First-principles data

ωB97M-V//ωB97X-D3(BJ) predicts that the product complex of the gas-phase ligand exchange TiHCpCl2 + AlH3 → TiH2CpCl + AlH2Cl (spin multiplicity 1) (remark: not checked against measurements) has an enthalpy at 298 K relative to the separated reactants of -138.7 kJ/mol.
r²SCAN gives Th interface diffusion at the Ir(111) ∥ α-Al2O3(0001) CSL interface (Al-terminated) (3:1 surface unit cells, twist angle 30°, in-plane strain in Al2O3 of -1.1% and -1.1%) (remark: this method missed its lab check; an idealized interface; the cell's two interfaces act on each other across the thin layer) a migration barrier of the pair of substitutional Th and a vacancy on Ir sites (along [-101]) of 2.87 eV and a migration barrier of the pair of substitutional Th and a vacancy on Ir sites (along [1-21]) of 2.87 eV.
r²SCAN gives an antimony dopant on a gallium site in InGaZnO4 (No. 10) (0 charge state, Ga and Zn arranged in ordered rows) (remark: such values missed their lab check) an initial-state O 1s binding-energy shift from the perfect crystal (mean over 2 atoms 4.1 Å from the defect's centre, the lower in value of 2 sorts there) of -0.43 eV and an initial-state O 1s binding-energy shift from the perfect crystal (one atom 4.1 Å from the defect's centre, the higher in value of 2 sorts there) of 0.22 eV.
harmonic transition-state theory on optB88-vdW//rev-vdW-DF2 gives Hf(NH2)F4(ads) → Hf(NH2)F3(ads) + F(ads) on HfN(100) with mixed Hf/N termination (remark: the same calculation in rev-vdW-DF2 missed its lab check on barriers) a log10 of the forward rate constant in s⁻¹ (200 °C) of -1.3, a log10 of the forward rate constant in s⁻¹ (300 °C) of 1.1, a log10 of the forward rate constant in s⁻¹ (400 °C) of 2.9 and a log10 of the backward rate constant in s⁻¹ (300 °C, per site at unit coverages) of 5.3.
HSE06 ΔSCF on r2SCAN geometries gives a defect pair of antisite nitrogen on the boron sublattice and a magnesium dopant on a boron site in h-BN (at the measured lattice, charge -1, atom: N with 2 B at 1.38 to 1.39 Å and 1 Mg at 1.91 Å, 1.6 Å from the defect) (remark: such values missed their lab check) a core-level N 1s binding-energy shift (relative to the perfect crystal) of -3.28 eV.
r2SCAN+rVV10 gives a Hf atom (bonded to 4 Cl, and to Si of the surface) of intact adsorbed HfCl4 on bare silicon (111) in the adatom and rest-atom (2×2) reconstruction (adsorbed at a surface density of 0.65 × 10¹⁴ per cm²) (remark: the real surface's full reconstruction is left out; partly dissociated, with a bond stretched by over 18%; at best metastable, as a reacted form is lower) a shortest bond length Hf-Cl of 2.30 Å, a longest bond length Hf-Cl of 2.72 Å, a bond length Hf-Si (to the surface) of 2.73 Å and a height above the adsorbate-free surface's top heavy atom of 1.6 Å.
r2SCAN+rVV10//rev-vdW-DF2 predicts that the reaction Ir(hfac)(CO)2* → Ir(CF3C(O)CC(CF3)O)(CO)2* + H* on Ir(211) precovered with 4.4 Al per nm² (1.82 nm² cell, hfac: hexafluoroacetylacetonate) (remark: the same calculation in rev-vdW-DF2 missed its lab check on clean surfaces' barriers; it may split as it lands; the barrier may be too high, as the path starts above the reactants' lowest state) has an activation barrier from the adsorbed reactant of 1.30 eV.
PBE0-D3(BJ)//ωB97X-D3(BJ) predicts that the gas-phase insertion Sn(CH3)4 + SiHCl → Sn(SiHClCH3)(CH3)3 (remark: the same calculation in ωB97M-V missed its lab check on activation energies) has an activation enthalpy at 298 K (from separated reactants, singlet path) of -3.4 kJ/mol.
PBEsol on HSE06 geometries gives a nitrogen-vacancy complex in diamond-cubic Ge (No. 227) (at the measured lattice, charge 0, spin 1/2, about Cs symmetry, nucleus: Ge with 4 Ge at 2.45 to 2.47 Å, 2.47 Å from the atom with the most spin, mean of 2 alike) (remark: probably depends on the cell's size; sensitive to the k-mesh) a net spin on the atom (in its Voronoi cell) of 0.038 electrons.
BEEF-vdW on rev-vdW-DF2 geometries predicts that an ordered monolayer of the phosphonic acid C10H6F17O3P (R-PO(OH)2 → RPO3H* + ½ H2, R = 1H,1H,2H,2H-perfluorodecyl) on unmodified aluminum (111) (remark: not checked against measurements; a thicker slab binds a little more weakly; a small difference, which magnifies errors) has a reaction energy per added molecule (on going from 2.42 to 2.90 per nm², negative if favourable) of -3.3 eV and a reaction energy per added molecule (on going from 2.90 to 3.63 per nm², negative if favourable) of -2.3 eV.
PBEsol + Kubo-Greenwood gives randomly placed Al atoms on Y sites in Al3Y (No. 194) (6.2 defects per 100 lattice sites, i.e. 25% of the Y sublattice, static lattice, directionally averaged) (remark: over 15% unsure, as the sampled cells differ) a residual resistivity of 56.6 μΩ cm and a residual resistivity per defect concentration of 9.1 μΩ cm per % of sites.
r2SCAN on r2SCAN+rVV10 geometries gives a surface O atom (bonded to 2 Hf, and to Al of the adsorbate; 0.2 Å below the adsorbate-free surface's top heavy atom) beside intact adsorbed AlCl3 on fluorine-terminated m-HfO2(001) with a bridging F density of 7.6 nm⁻² (adsorbed at a surface density of 0.95 × 10¹⁴ per cm²) (remark: one of several forms of this termination; the surface is metastable, as it has a lower form) a Bader charge of O (ground state) of -1.41 e and a Bader charge of O (with the core hole, counting its charge) of -0.84 e.
TASK predicts that a regular Si-Si bond with added H and F near the interface of SiO2 on Si0.75Ge0.25(001) strained to Si (distance from interface 1 into the Si0.75Ge0.25: 1.6 Å) (remark: one site in one model; shallow levels aren't counted; its depth differs with its charge) has a stable charge across the gap of Si0.75Ge0.25 of 0.00 e.
PBEsol + Kubo-Greenwood gives randomly placed interstitial O atoms in Co2Si (No. 62) (c = 3.1/100 per lattice site, FM starting guess, static ions, averaged over current directions, 1/ρ = 1/ρ_↑ + 1/ρ_↓) (remark: not checked against measurements; may be somewhat high, as the method gives the perfect crystal a resistivity too; spin mixing could raise it; unreliable and perhaps mostly an artifact, as the method gives even the perfect crystal a sizable resistivity; the host has few or slow carriers, so it may be off severalfold; any ferromagnetism of this host is weak, and may not be real) a residual resistivity of 126 μΩ cm and a residual resistivity per defect concentration of 40 μΩ cm per % of sites.
r²SCAN predicts that an In atom (bonded to 5 O; 3.87 Å from the defect) at interstitial H (charge -1; as H on metal; nearest metals In at 1.9 Å, In at 2.0 Å, Zn at 2.7 Å, Ga at 2.9 Å and In at 3.4 Å) in amorphous oxide with a metal composition of In:Ga:Zn = 3:1:1 (remark: such values missed their lab check, which had only other elements; a learned potential made the glass; usually not the lowest form at this charge) has a quadrupole coupling C_Q of ¹¹⁵In of 249 MHz and a field-gradient asymmetry η of 0.35.
r2SCAN+rVV10//rev-vdW-DF2 predicts that the reaction NiCl2(g) + 1/4 Si2H6(g) → Ni(s) + 1/2 SiCl4(g) + 3/4 H2(g) (remark: this method missed its lab check, putting depositions too far uphill) has an electronic reaction energy of -2.77 eV, a reaction free energy with each gas at 1 bar (200 °C) of -2.48 eV, a reaction free energy with each gas at 1 bar (300 °C) of -2.42 eV and a reaction free energy with each gas at 1 bar (400 °C) of -2.36 eV.